Relaxed structures from a DFT study of an O vacancy near the interface of orthorhombic HfO2(100) on amorphous SiO2

They can include metastable forms and reference structures, such as a clean host or a free molecule. Learned potentials proposed many of the starting structures, and made any amorphous part.

A periodic cell (Hf100O347Si74), relaxed in HSE06:
521
Lattice="11.312 11.2991 0 -11.2096 11.2991 0 0 0 25.829" pbc="T T T"
O -0.097 10.216 0.043
O -1.57 19.272 0.026
O -0.043 21.517 0.047
O 2.874 5.999 0.14
O -6.308 7.632 0.204
O 4.934 7.649 0.213
O -4.008 8.838 0.245
O -4.487 12.368 0.164
O 6.753 12.385 0.186
O 2.922 17.308 0.154
O 0.356 6.756 0.303
O 7.235 8.844 0.263
O -1.934 13.202 0.281
O 9.317 13.228 0.329
O 0.391 18.069 0.323
O -8.81 10.917 0.369
O 2.447 10.909 0.39
O -6.337 15.438 0.441
O 4.892 15.432 0.448
Hf -8.807 13.134 0.939
Hf 2.447 13.136 0.948
Hf -2.177 4.12 0.979
Hf 1.1 4.958 0.97
Hf -2.135 15.413 0.956
Hf 1.137 16.263 0.966
Hf -7.709 9.283 1.054
Hf 3.546 9.285 1.082
Hf 0.001 8.56 1.177
Hf 0.039 19.87 1.201
Hf 4.618 5.879 1.276
Hf -4.445 10.667 1.256
Hf 6.805 10.68 1.272
Hf 4.669 17.176 1.286
Hf -3.058 7.372 1.386
Hf -0.785 11.907 1.435
Hf 10.474 11.91 1.444
Hf -5.322 14.083 1.368
Hf 5.921 14.097 1.39
Hf -3.021 18.677 1.41
O -2.496 10.707 1.751
O 8.757 10.713 1.757
O -6.985 12.893 1.778
O 4.266 12.897 1.791
O -0.383 3.703 1.866
O -4.699 6.179 1.875
O 1.86 8.415 1.894
O -0.345 14.999 1.851
O -4.66 17.484 1.884
O 1.911 19.731 1.882
O 2.03 3.383 2.441
O -5.957 10.048 2.373
O 5.314 10.051 2.408
O 0.999 12.39 2.45
O -3.531 14.613 2.426
O 2.063 14.694 2.439
O 0.947 1.09 2.455
O -1.368 7.898 2.539
O 7.729 14.62 2.45
O -2.397 5.593 2.577
O -7.102 7.869 2.617
O 4.159 7.875 2.644
O -2.354 16.891 2.579
O -1.327 19.204 2.563
O 3.221 5.56 2.651
O -0.255 10.184 2.67
O -4.751 12.303 2.747
O 6.509 12.314 2.739
O 3.264 16.865 2.658
O -0.217 21.491 2.678
O 0.733 6.119 2.939
O 0.775 17.429 2.94
O 7.48 8.649 2.985
O -3.777 8.655 2.955
O -8.249 10.681 3.017
O 3.021 10.674 3.024
O -5.903 15.28 3.048
O -1.482 1.62 3.125
O -1.436 12.918 3.112
O 5.35 15.297 3.052
Hf 0.274 2.836 3.616
Hf -4.219 5.093 3.647
Hf 2.43 7.293 3.611
Hf -6.635 11.795 3.581
Hf 4.643 11.806 3.605
Hf 0.316 14.136 3.612
Hf -4.168 16.388 3.649
Hf 2.475 18.601 3.6
Hf -2.005 9.652 3.699
Hf 9.241 9.661 3.716
Hf -5.619 8.552 3.933
Hf 3.445 4.053 4.014
Hf -0.979 6.273 4.013
Hf 5.639 8.557 3.967
Hf -10.005 10.837 3.98
Hf 1.27 10.834 3.978
Hf -3.281 13.1 4.033
Hf 7.976 13.107 4.029
Hf 3.472 15.359 4.018
Hf -0.937 17.581 4.019
O -0.94 4.224 4.527
O -5.447 6.504 4.47
O 5.813 6.497 4.483
O 1.268 8.748 4.501
O -3.164 11.046 4.534
O 8.075 11.058 4.53
O -7.69 13.265 4.474
O 3.546 13.266 4.464
O -0.891 15.531 4.519
O 1.309 20.056 4.497
O 0.524 1.289 5.036
O -1.708 8.069 5.037
O -6.191 10.315 4.99
O 5.057 10.319 5.024
O 0.58 12.582 5.018
O 2.768 5.801 5.11
O -3.92 14.853 5.053
O 7.334 14.86 5.065
O 2.8 17.112 5.112
O -1.667 19.382 5.052
O 1.688 3.537 5.208
O -2.806 5.8 5.194
O -7.328 8.056 5.205
O 3.942 8.052 5.247
O 1.733 14.838 5.218
O -2.762 17.109 5.203
O -0.572 10.335 5.253
O 6.219 12.599 5.313
O -0.521 21.644 5.255
O -4.985 12.58 5.388
O -4.314 8.783 5.642
O 0.201 6.511 5.716
O 6.933 8.794 5.68
O 2.471 11.045 5.717
O -8.788 11.059 5.704
O -2.044 13.329 5.746
O -6.534 15.543 5.739
O 4.708 15.553 5.723
O 0.234 17.82 5.723
O 9.192 13.323 5.761
Hf -2.181 4.069 6.285
Hf 4.576 6.322 6.267
Hf 0.1 8.594 6.253
Hf -4.401 10.806 6.263
Hf 6.835 10.858 6.274
Hf -8.904 13.1 6.264
Hf 2.364 13.094 6.268
Hf -2.122 15.374 6.282
Hf 4.619 17.625 6.255
Hf 0.133 19.907 6.263
Hf 1.385 5.115 6.644
Hf -3.15 7.389 6.575
Hf -7.618 9.638 6.563
Hf 3.653 9.643 6.614
Hf -0.861 11.934 6.597
Hf 10.383 11.929 6.62
Hf -3.103 18.71 6.586
Hf -5.359 14.159 6.688
Hf 5.895 14.172 6.657
Hf 1.424 16.424 6.654
O -4.843 6.202 7.092
O 1.934 8.514 7.136
O -4.788 17.51 7.104
O 1.982 19.828 7.108
O -0.346 3.976 7.169
O -2.609 10.832 7.195
O 8.653 10.786 7.152
O -7.096 13.04 7.198
O 4.173 13.038 7.187
O -0.29 15.265 7.164
O 0.85 1.151 7.616
O -1.365 7.917 7.62
O -5.874 10.214 7.612
O 0.902 12.438 7.586
O -1.331 19.247 7.629
O 3.169 5.643 7.685
O 5.412 10.208 7.65
O -3.579 14.723 7.688
O 7.672 14.731 7.707
O 3.215 16.956 7.689
O -2.496 5.667 7.816
O -6.97 7.947 7.778
O 4.287 7.946 7.847
O -0.245 10.173 7.802
O -2.429 16.978 7.818
O -0.206 21.493 7.821
O 2.024 3.381 7.892
O 6.556 12.469 7.936
O 2.057 14.692 7.919
O -4.756 12.487 8.091
O 0.806 6.224 8.342
O 7.518 8.522 8.333
O -3.736 8.56 8.253
O 0.841 17.564 8.331
O -1.514 1.736 8.42
O -8.2 10.767 8.35
O 3.087 10.783 8.367
O -1.438 13.062 8.404
O 5.306 15.248 8.419
O -5.945 15.262 8.454
Hf 2.569 18.744 8.846
Hf 0.202 2.88 8.919
Hf -4.324 5.196 8.888
Hf 2.535 7.393 8.872
Hf -2.027 9.675 8.853
Hf 9.193 9.72 8.876
Hf -6.562 11.907 8.938
Hf 4.796 11.945 8.944
Hf 0.268 14.186 8.929
Hf -4.252 16.525 8.874
Hf 1.242 10.78 9.144
Hf -1.042 6.355 9.169
Hf -5.576 8.683 9.214
Hf -10.044 10.825 9.184
Hf -1.001 17.733 9.17
Hf 3.428 4.028 9.327
Hf 5.703 8.678 9.292
Hf -3.243 13.184 9.338
Hf 7.961 13.213 9.332
Hf 3.486 15.36 9.34
O -5.555 6.6 9.648
O 1.25 8.723 9.647
O 1.248 20.053 9.628
O 5.701 6.579 9.688
O -0.999 4.304 9.826
O -0.856 15.681 9.809
O 8.163 11.201 9.878
O -2.905 11.208 9.977
O -7.62 13.277 10.037
O 3.604 13.281 9.982
O 0.705 12.525 10.094
O 0.576 1.267 10.166
O -1.634 8.099 10.193
O 5.153 10.441 10.247
O -6.033 10.451 10.229
O 2.783 17.159 10.247
O -1.615 19.458 10.22
O 2.779 5.804 10.264
O -3.843 14.998 10.314
O -2.857 5.937 10.374
O -7.371 8.213 10.398
O -0.546 10.312 10.352
O 7.333 15.008 10.391
O -2.792 17.267 10.373
O -0.556 21.682 10.374
O 1.574 3.554 10.492
O 3.898 8.181 10.524
O 6.208 12.767 10.578
O 1.689 14.85 10.607
O -4.156 8.907 10.793
O -4.848 12.7 10.877
O 0.075 6.495 11.003
O 6.991 8.924 10.961
O 4.703 15.672 11.037
O 0.116 17.883 11.021
O 2.288 10.834 11.091
O -9.041 10.861 11.054
O -1.984 13.542 11.089
O -6.538 15.608 11.121
O 9.136 13.489 11.164
Hf 0.184 8.601 11.422
Hf -2.116 15.585 11.45
Hf 4.491 17.8 11.386
Hf 0.224 19.983 11.43
Hf -2.237 4.246 11.495
Hf 4.465 6.419 11.454
Hf 2.252 12.859 11.485
Hf 6.757 10.95 11.627
Hf -1.208 11.733 11.642
Hf -9.088 12.957 11.566
Hf -4.419 10.748 11.651
Hf 10.109 11.77 11.736
Hf -2.981 7.521 11.765
Hf 1.339 16.582 11.839
Hf -2.962 18.855 11.824
Hf 1.299 5.165 11.864
Hf -5.182 14.397 11.905
Hf 5.929 14.37 12.048
O -4.901 6.502 12.113
O -4.811 17.646 12.138
O 1.87 8.263 12.291
Hf 3.391 9.521 12.3
O 1.935 19.679 12.295
Hf -7.945 9.718 12.451
O 8.496 11.042 12.519
O -0.344 15.309 12.499
O -0.488 3.956 12.587
O -2.812 11.265 12.627
O 0.378 12.796 12.591
O 0.322 1.567 12.708
O 3.12 17.201 12.832
O 2.434 3.276 12.91
O 3.047 5.845 12.864
O -1.362 8.169 12.85
O -0.3 10.307 12.913
O 3.55 12.268 12.924
O -2.393 17.108 12.949
O -1.299 19.499 12.857
O -2.511 5.841 12.962
O -7.988 11.931 13.001
O -0.186 21.619 12.966
O -6.623 7.984 13.058
O 5.232 10.37 13.067
O -5.862 10.753 13.117
O 6.171 12.592 13.079
O -3.675 15.093 13.133
O 4.665 7.747 13.155
O 1.974 14.596 13.237
O 7.405 15.213 13.188
O -3.976 8.5 13.346
O -5.929 13.435 13.408
Si 0.366 14.182 13.395
Si -5.152 7.443 13.469
O 4.581 14.696 13.542
Si 6.135 7.203 13.556
O 7.334 8.226 13.552
Si 0.001 2.852 13.702
O 0.792 5.86 13.708
Si 4.888 11.83 13.744
Si -6.589 12.038 13.838
O 0.905 17.161 13.754
Si -0.922 9.266 13.993
Si -0.86 20.569 14.019
Si -3.536 5.258 14.095
Si -3.361 16.428 14.081
O 2.771 9.828 14.185
Si 2.256 6.088 14.315
O -8.486 9.82 14.343
Si 2.372 17.427 14.324
Si 3.229 14.795 14.364
Si 2.053 3.367 14.524
O -4.779 6.256 14.552
O -4.714 17.247 14.569
O -1.119 2.261 14.718
O 0.347 8.7 14.796
O -0.191 13.987 14.846
O 0.388 19.968 14.835
O -2.062 9.607 15.091
O 9.202 9.605 15.11
O 2.594 4.752 15.183
O 2.555 7.389 15.2
Si 1.92 8.89 15.164
O 2.975 16.172 15.151
O 2.611 18.699 15.265
Si 1.936 20.176 15.271
O 4.845 12.001 15.37
O 2.895 13.627 15.437
O -2.499 16.231 15.424
O -2.707 5.029 15.457
O -6.582 12.003 15.472
O -8.584 13.51 15.481
O 0.141 0.199 15.943
O 0.399 11.603 15.977
Si -0.662 1.585 16.129
Si -0.227 13.069 16.174
Si 4.145 13.128 16.329
O -1.828 7.374 16.396
Si -7.285 13.178 16.364
O -1.796 18.631 16.377
O -1.796 12.891 16.525
O -6.363 14.518 16.504
O 5.056 14.482 16.477
Si -2.087 8.963 16.593
Si -2.077 20.216 16.59
Si -1.957 5.798 16.679
O 1.814 9.515 16.675
Si -1.862 17.053 16.676
O 1.78 20.807 16.77
O 9.273 12.561 16.89
O 0.243 2.619 17.006
O -0.561 5.043 16.973
Si 0.579 10.453 17.127
O -0.461 16.335 17.052
O -3.871 14.358 17.189
Si 0.514 21.734 17.158
O 0.53 13.925 17.316
O 7.688 9.13 17.352
O -3.508 9.177 17.398
O -0.831 9.655 17.365
O 7.457 14.401 17.35
O -0.854 20.88 17.436
Si -5.312 14.891 17.671
Si 5.994 14.956 17.703
O 3.722 12.689 17.836
Si -2.651 13.489 17.756
O -7.68 12.752 17.886
Si -0.312 3.791 17.984
Si 8.563 13.461 18.018
O -2.687 16.85 18.03
O -2.699 5.595 18.08
Si -0.244 15.11 18.102
O -5.221 16.457 18.092
O 6.07 16.539 18.062
O -10.464 11.334 18.467
O 0.922 11.256 18.493
O -3.264 12.277 18.615
O -1.632 14.42 18.615
O -1.621 3.12 18.686
Si 6.989 8.891 18.823
Si -4.235 8.931 18.858
Si -3.971 17.089 18.938
Si -4.002 5.843 18.958
O 7.85 12.432 19.016
O -5.736 14.062 18.991
O 5.467 14.186 19.011
O -5.853 9.033 19.141
O 5.382 9.063 19.128
O 0.663 4.266 19.172
O 7.208 7.359 19.222
O -3.974 7.407 19.277
Si -7.03 13.158 19.321
Si 4.239 13.193 19.308
O 0.611 15.6 19.353
O 1.184 6.848 19.603
O 1.228 18.187 19.659
O 7.739 9.892 19.841
O -3.554 9.981 19.88
Si 0.278 10.9 19.932
O -1.265 11.254 19.934
Si -2.84 11.423 19.912
Si 0.316 22.253 19.944
O 9.97 11.259 20.004
O 0.464 9.319 20.056
Si 8.389 11.339 20.071
O -6.543 11.838 20.089
O 4.777 11.926 20.128
O 0.578 20.682 20.052
Si 1.106 5.366 20.257
O 3.007 8.665 20.333
O 3.238 13.963 20.342
Si 1.139 16.724 20.349
O -3.902 5.05 20.35
O -8.219 8.656 20.371
O -7.959 13.942 20.405
O -3.814 16.351 20.36
Si 1.473 8.169 20.501
Si 4.607 8.783 20.547
Si 1.544 19.515 20.535
Si -6.616 8.749 20.567
O 2.579 5.074 20.821
O 2.627 16.405 20.858
O 0.938 11.716 21.14
O -10.293 11.778 21.124
O -3.23 12.247 21.22
O 5.052 15.615 21.226
O -6.187 15.681 21.187
O -6.085 7.411 21.316
O 5.147 7.459 21.31
Si 3.516 3.916 21.4
Si 3.527 15.196 21.392
O 8.01 11.907 21.506
O 0.16 5.433 21.584
O 4.949 9.932 21.64
Si 6.574 15.862 21.638
O -6.258 9.895 21.658
Si -6.565 11.467 21.668
Si 4.68 11.51 21.692
Si -4.679 15.932 21.654
O 0.198 16.806 21.666
O 1.022 7.854 22.025
O 7.248 14.478 22.111
O 1.069 19.234 22.062
O -4.051 14.577 22.242
O -7.99 11.735 22.32
O 3.241 11.79 22.299
Si -4.008 12.981 22.392
Si -9.556 11.97 22.533
Si 1.671 11.956 22.539
O -5.486 12.343 22.491
Si 7.237 12.91 22.463
O 5.727 12.356 22.587
O -4.785 5.711 22.787
Si 0.434 6.53 22.763
Si 5.436 7.045 22.849
O -4.737 17.098 22.78
Si 0.478 17.918 22.814
Si -5.8 6.979 22.854
O 3.311 3.706 22.999
O 3.298 14.968 22.983
O 1.364 2.141 23.144
O 1.347 13.416 23.155
O -0.914 6.676 23.638
O 4.067 6.703 23.618
O -10.048 10.889 23.647
O 4.137 17.959 23.625
O -5.079 8.173 23.709
O 6.145 8.24 23.711
O 1.232 10.86 23.657
O -0.872 18.062 23.677
O 1.606 6.178 23.806
O -3.163 12.718 23.753
O 8.1 12.776 23.82
O 1.656 17.526 23.829
Si 2.488 2.856 24.11
Si 2.483 14.134 24.107
Si 2.796 6.94 24.624
Si 2.876 18.239 24.632
O -7.905 13.048 24.931
O 3.31 13.031 24.925
O 2.629 8.461 25.145
O 2.724 19.768 25.129
Si -1.105 6.405 25.24
Si -5.379 8.66 25.203
Si 5.864 8.684 25.22
Si -10.122 11.065 25.233
Si 1.148 11.055 25.24
Si -3.309 13.218 25.255
Si 7.938 13.248 25.314
Si -1.071 17.731 25.263
O 1.864 3.567 25.487
O -0.618 4.768 25.53
O 1.891 14.868 25.484
O -0.578 16.089 25.519
O -6.047 10.084 25.59
O 5.196 10.104 25.623
O -3.8 14.712 25.627
O 7.444 14.739 25.676
O 0.58 1.228 25.764
O -2.652 5.873 25.801
O -1.601 7.954 25.818
O 0.635 12.517 25.762
O -2.615 17.185 25.811
